Computed values

[ωB97X-D3(BJ)] gaseous RuCpCl(CO)2⁻, doublet, anion of: dicarbonylchloro(cyclopentadienyl)ruthenium: zero-point energy = 2.760 eV
[r2SCAN+rVV10] TiO2:Zr (rutile, 1 Zr_Ti in 8 f.u.), (110) film clamped to the lattice of MoO2, space group Cm, the ideal rutile cell's axes a ≤ b (remark: this method missed its lab check; for one orientation of the dopants; the cell is polar, so this may be a frozen ferroelectric's response; r2SCAN+rVV10 missed a lab check of how strain shifts anatase's soft mode; undoped rutile TiO2 comes out much too soft): soft-mode frequency along a = 177 cm-1, soft-mode frequency along b = 177 cm-1, soft-mode frequency along c = 224 cm-1, soft-mode share of the ionic permittivity along a = 0.59, soft-mode share of the ionic permittivity along b = 0.59, soft-mode share of the ionic permittivity along c = 0.15
[HISS] interstitial hydrogen in amorphous gallium zinc oxide (Ga:Zn = 1:1), 162-atom sample no. 2 (remark: a learned potential made the glass; not checked against measurements; corrected for the glass's own relaxation): transition level below conduction band (+1/-1, between each charge's most stable site, counting only the hydride at -1) = 0.34 eV, transition level below conduction band (+1/-1, between each charge's most stable site) = 0.34 eV
[RPBE on rescaled r2SCAN geometries] CoSi in P213, free-standing (100) nanofilm (thickness 0.66 nm), 12 atomic layers, both faces Co/Si-terminated and cut 1.32 Å above the next Co/Si layer, 300 K, current along the more conductive in-plane <100> axis (remark: not checked against measurements; functionals differ widely on its moments): ballistic conductance per width (Fermi level shifted by -0.2 eV) = 3.48 G₀/nm, ballistic conductance per width (Fermi level shifted by -0.1 eV) = 4.77 G₀/nm, ballistic conductance per width (Fermi level shifted by +0.1 eV) = 3.38 G₀/nm, ballistic conductance per width (Fermi level shifted by +0.2 eV) = 3.54 G₀/nm
[HSE06 ΔSCF on r2SCAN+rVV10 geometries] clean surface of InGaZnO4 in the amorphous phase, surface Ga atom (bonded to 3 O, and to C of the adsorbate; 1.2 Å below the adsorbate-free surface's top heavy atom) beside reacted CF2 (split into CF (on Ga and O) and F (on Ga and Zn)), coverage 0.86 per nm² (remark: its lab check passed, but had no case like this; one small patch, and a learned potential made the glass; other products may be lower): core-level Ga 2p3/2 binding-energy shift (relative to the substrate's own line) = 1.07 eV
[LDA] polar Pca2₁ phase of HfO2 with 6.25 cat.% Ca and compensating vacancies on 3.12% of O sites, stress-free, one quasi-random Hf30Ca2O62 cell, lowest unconstrained path found for polarization reversal in 32 formula units (remark: not checked against measurements): switching barrier = 26.5 meV per formula unit
[r2SCAN+rVV10//rev-vdW-DF2] Al(CH3CH(CH2)CH3)2(EtCp) adsorbed on Al/Ir-terminated IrAl(110) (remark: the same calculation in rev-vdW-DF2 missed its lab check): adsorption energy (negative if bound) = -3.97 eV, formation energy (against Al(s), CH4(g) and H2(g)) = 9.58 eV
[r2SCAN+rVV10] bare Mo(110) surface, surface Mo atom (bonded to H and 10 Mo, and to N of the adsorbate; 0.1 Å above the adsorbate-free surface's top heavy atom) beside the adsorbed product of the step NH3 → NH2* + H* (NH3 dissociates at a bond to H), coverage 0.89 per nm² (remark: the product may have lower forms): bond length Mo-H = 2.03 Å, shortest bond length Mo-Mo = 2.70 Å, longest bond length Mo-Mo = 3.19 Å, bond length Mo-N (to the adsorbate) = 2.17 Å
[DD-PBE0 on HSE06 geometries] 4H-SiC, substitutional Ti impurity at the Si site, 4H polytype, charge -1, spin 1/2, on the quasi-cubic site of Si, about C1 symmetry, nucleus: Si with 4 C at 1.83 to 1.90 Å, 3.15 Å from the atom with the most spin (remark: not fully relaxed; sensitive to the k-mesh): net spin on the atom (in its Voronoi cell) = 0.010 electrons
[r2SCAN+rVV10] H2O adsorbed on Ge(111), with one H on each top Ge atom, coverage 0.80 per nm², intact (remark: not checked against measurements): adsorption energy (negative if bound) = -0.13 eV
[r2SCAN-D4//ωB97X-D3(BJ)] gaseous ZnMe(SMe), name: (methanethiolato)(methyl)zinc (remark: not checked against measurements): vertical ionization energy = 8.58 eV, adiabatic ionization energy = 8.44 eV
[HSE06 on r2SCAN geometries] InP in F-43m, under a constant hydrostatic tension of 2 GPa, in tension along [111], other stresses relaxed, stress and strain counted from the hydrostatic state (remark: on a coarse k-mesh that may miss the band edges): band gap (at r2SCAN's highest stress) = 0.31 eV
[r2SCAN+rVV10] Si2Cl6 adsorbed on amorphous Al2O3 with 7.2 F per nm², coverage 0.90 per nm², intact (remark: one small patch, and a learned potential made the glass; the surface is metastable, as it has a lower form): shortest bond from adsorbate Cl to surface Al = 2.73 Å, largest change in Si-Cl bond length on adsorption = 0.052 Å, largest change in Si-Si bond length on adsorption = 0.036 Å
[r2SCAN+rVV10] HCl adsorbed on chlorinated rutile TiO2(110), with 2.6 terminal Cl and 2.6 bridging Cl per nm², coverage 0.87 per nm², intact: shortest bond from adsorbate Cl to surface Ti = 2.61 Å, shortest hydrogen bond (Cl-H···Cl, from the adsorbate's H to the acceptor) = 1.81 Å, largest change in Cl-H bond length on adsorption = 0.103 Å
[r2SCAN+rVV10] free-standing HfO2 slab (parent phase: monoclinic P21/c, orientation: (001), cation layers: 6), with 1 × (O replaced by 2 Cl) on each face per 26 Å² cell (remark: the same calculation in HSE06 missed its lab check; the k-mesh can miss a band edge): ionisation energy (from the bulk band edge, mean of both faces) = 8.39 eV
[PBEsol on r2SCAN+rVV10 geometries] orthorhombic (Pca2_1) Hf0.5Zr0.5O2(111) ferroelectric capacitor with Ru(0001) electrodes at zero bias, 6 cation planes thick, ordered alloy, hcp Ru strained to fit the film, abrupt single-domain model, polarization counted from cubic fluorite, polarized from bottom to top, with one O vacancy just above cation plane 5 from the bottom (by its place in the cubic fluorite), on a site that is fourfold in the bulk, one per 45 Å², neutral cell (remark: not checked against measurements): vacancy formation energy (relative to O2 at 0 K, uncorrected) = 5.63 eV
[HSE06] Si, substitutional vanadium, in its lowest form at each charge: relaxation volume (charge -1, Fermi level at the valence band top) = 6.9 Å³, relaxation volume (charge -1, Fermi level at the conduction band bottom) = 9.8 Å³, slope of the formation energy with tensile biaxial strain in the (001) plane (charge -1, Fermi level at the valence band top) = -53 meV/%, slope of the formation energy with tensile strain under uniaxial stress along [110] (charge -1, Fermi level at the valence band top) = -25 meV/%
[ωB97M(2)//PBE0-D3(BJ)] gas-phase reaction Co(C2Me2)(CO)2(NO) → Co(C2Me2)(CO)(NO) + CO, C2Me2: 2-butyne (remark: this method missed its lab check; the functionals disagree widely): bond dissociation enthalpy at 298 K = 120.3 kJ/mol
[B3LYP-D4/C-PCM] aqueous oxidation of the Si-Si bond of Si(GeH3)2(OH)-SiH3 (a cluster model of SiGe) by HO2⁻, 3 further explicit waters, etchant at 1 mol/L, multistep oxidation (remark: this method missed its lab check): Gibbs energy rise at 25 °C (between the two points that set ωB97M-V's barrier) = 50.2 kJ/mol
[r2SCAN+rVV10] 2H-MoS2 in P63/mmc, interstitial Co: Bader charge of the Co atom (defect charge +1) = 0.71 e, Bader charge of the Co atom (defect charge 0) = 0.53 e, Bader charge of the Co atom (defect charge -1) = 0.42 e
[r2SCAN+rVV10] initially bare Ir(111), after adsorbing 3.9 I per nm², 0.76 nm² cell (remark: from a provisional projection): mean I-Ir ICOHP (added I bonded to 3 Ir, in an fcc hollow) = -1.72 eV, mean I-Ir bond order ICOBI (added I bonded to 3 Ir, in an fcc hollow) = 0.30
[B2GP-PLYP-D3(BJ)//ωB97X-D3(BJ)] gas-phase dissociative ionization e⁻ + InF3(OMe2) → InF2(OMe2) + F⁺ + 2 e⁻ (remark: not checked against measurements): thermochemical threshold energy at 0 K = 22.06 eV
[transition-state theory on r2SCAN+rVV10] (101)-oriented α-cristobalite SiO2 with 4.9 single surface silanol groups per square nanometer, etch step (*O)2SiF2 + PF3(g) → (*O)SiF3 + *OPF2 (PF3 breaking the Si-O back bond; once the site has reacted with 1 HF), 1.63 nm² cell (remark: this method missed its lab check on barriers): log10 of the rate of crossing the barrier in s⁻¹ (from the gas at 1 Torr, per free site, 25 °C) = -27.4, log10 of the rate of crossing the barrier in s⁻¹ (from the gas at 1 Torr, per free site, 250 °C) = -15.6, log10 of the rate of crossing the barrier in s⁻¹ (from the gas at 1 Torr, per free site, 600 °C) = -9.2, log10 of the rate constant of crossing the barrier in s⁻¹ (from the adsorbed state, 25 °C) = -21.4, log10 of the rate constant of crossing the barrier in s⁻¹ (from the adsorbed state, 250 °C) = -7.8, log10 of the rate constant of crossing the barrier in s⁻¹ (from the adsorbed state, 600 °C) = -0.6
[optB88-vdW on rev-vdW-DF2 geometries] clean copper (100) surface, ordered monolayer of the phosphonic acid C4H11O3P (R-PO(OH)2 → RPO3* + H2, R = butyl), 3.94 molecules per nm², 1 per cell (remark: not checked against measurements; noisy by about 0.05 eV): work function of the uncoated surface = 4.82 eV
[RPBE//rev-vdW-DF2] reaction Cu(hfac)2(g) + 4 [AlH(CH3)2]2(g) → CuAl2(s) + 2 Al(hfac)(CH3)2(g) + 4 Al(CH3)3(g) + 4 H2(g), hfac: hexafluoroacetylacetonate (remark: this method missed its lab check, putting depositions too far uphill): electronic reaction energy = -2.69 eV, reaction free energy with each gas at 1 bar (200 °C) = -6.26 eV, reaction free energy with each gas at 1 bar (300 °C) = -6.94 eV, reaction free energy with each gas at 1 bar (400 °C) = -7.63 eV
[PBEsol on HSE06 geometries] amorphous Al2O3 on amorphous InGaZnO4, model's 12 In atoms bonded to five O in the amorphous InGaZnO4 in a stack (remark: atoms' shifts narrowly missed their lab check; one small model of the interface): mean initial-state In 3d binding-energy shift (relative to the mean line inside the amorphous InGaZnO4) = 0.02 eV, lowest initial-state In 3d binding-energy shift (relative to the mean line inside the amorphous InGaZnO4) = -0.53 eV, highest initial-state In 3d binding-energy shift (relative to the mean line inside the amorphous InGaZnO4) = 0.55 eV
[HSE06] zinc-blende SiGe in F-43m, Li interstitial migration, an ordered alloy, path: the lowest for long-range travel, charge +1 (remark: not checked against measurements): migration barrier = 0.56 eV
[scalar-relativistic PBE0] an isolated pair of neutral Nb and Xe atoms, lowest electronic state found, relative to the separate atoms (remark: not checked against measurements): interaction energy (0.8 Å apart) = 641.5 eV, interaction energy (0.9 Å apart) = 412.7 eV, interaction energy (1 Å apart) = 275.5 eV, interaction energy (1.1 Å apart) = 187.4 eV, interaction energy (1.2 Å apart) = 128.9 eV, interaction energy (1.3 Å apart) = 89.74 eV
[PBEsol (partly with r2SCAN force constants) + T-matrix and Boltzmann transport] ZnO, substitutional Er impurity at the Zn site, charge +1, no free-carrier scattering, 1e20 defects/cm³, 300 K, relaxation-time approximation (remark: the same calculation in r2SCAN missed its lab check on dopants that give free carriers; the defect's scattering is probably a little low): phonon frequency (below which 50% of the heat is carried) = 2.6 THz, phonon mean free path (below which 50% of the heat is carried) = 40 nm
[r2SCAN+rVV10 on r2SCAN geometries] K atom dissolved interstitially in amorphous LaAlO3, Fermi level at mid-gap (remark: not checked against measurements; a learned potential made the glass): most stable charge state = 1 e
[HISS] beta-Si3N4, substitutional P impurity at the Si site, net spin 0 μB at charge +1 and 1 μB at charge 0 (remark: one charge is never the lowest (negative U); from an extrapolated curve; such values missed their lab check): relaxation energy (charge 0, from the geometry of charge +1) = 1.40 eV, Huang Rhys factor (charge 0, from the geometry of charge +1) = 22
[ωB97M-V//ωB97X-D3(BJ)] MoF2(NH2)⁺ formation from gaseous MoF3(NH2)⁺ by neutral loss of F (remark: not checked against measurements): dissociation energy at 0 K = 4.76 eV